Calculated properties

Calculations on a (11-20) film of NbRuCo (about 8 Å thick, with Cu for the outermost Co) with DFT (PBEsol) yield a N(E) within ~0.2 eV of E_F of 0.867 states/eV per atom. Calculations on the (100) facet of monoclinic Zr3Nb2N5 (zirconium niobium nitride) (space group No. 12) (4.6 Å film) with DFT (PBEsol) yield a N(E) within ~0.2 eV of E_F of 0.692 states/eV per atom. Calculations on trigonal intermetallic Co4NiCu(11-20) surface (space group No. 156) (3.7 Å film) with SOGGA yield a N(E) within ~0.2 eV of E_F of 1.290 states/eV per atom, a near-E_F spin polarization of -73.91 % and a largest local magnetic moment (spin contribution) of 1.920 μB. Calculations on a sheet of rhombohedral MnS2 (manganese sulfide) (space group No. 166) (4 layers) with rVV10 yield a N(E) within ~0.2 eV of E_F of 0.277 states/eV per atom, a near-E_F spin polarization of -23.28 %, a largest local magnetic moment (spin contribution) of 2.856 μB, an E_MCA (positive: easy axis, negative: easy plane) of -0.007 meV atom⁻¹, a MAE per unit area of the film (positive for easy axis) of -0.141 mJ/m² and a m_L (most magnetic element) of 0.001 μB. With DFT (PBEsol), we obtain for tetragonal Cd4FeOSe4(100) surface (space group No. 82) (4.5 Å film) a N(E) within ~0.2 eV of E_F of 0.124 states/eV per atom, a near-E_F spin polarization of -28.58 % and a largest local magnetic moment (spin contribution) of 3.344 μB. Calculations on monoclinic intermetallic TaNb6Mo2(100) surface (space group No. 12) (9.7 Å film) with r2SCAN+SOC yield a N(E) within ~0.2 eV of E_F of 0.941 states/eV per atom. With DFT-LDA, we obtain for the (001) facet of tetragonal Rh2MoO6 (rhodium molybdenum oxide) (space group No. 136) (4.5 Å film) a N(E) within ~0.2 eV of E_F of 0.889 states/eV per atom. Calculations on the (100) surface of V5Si (space group Cmmm) (4.1 Å film) with MVS yield a N(E) within ~0.2 eV of E_F of 1.213 states/eV per atom.